With r2SCAN on r2SCAN+rVV10 geometries, we obtain for a surface Si atom (bonded to O and 2 C, and to O of the adsorbate; 1.5 Å below the adsorbate-free surface's top heavy atom) beside reacted 2,2,6,6-tetramethyl-3,5-heptanedione (enol) (turned into C12H23O2 (with CH3 from the slab, on Si)) on a-SiO2 terminated by OSi(CH3)3 (2.1 nm⁻²) and OH (2.1 nm⁻²) (areal coverage of 0.69 per square nanometer) (remark: one small patch, and a learned potential made the glass; the surface is metastable, as it has a lower form; other products may be lower) a Bader charge of Si (ground state) of 3.01 e and a Bader charge of Si (with the core hole, counting its charge) of 2.59 e.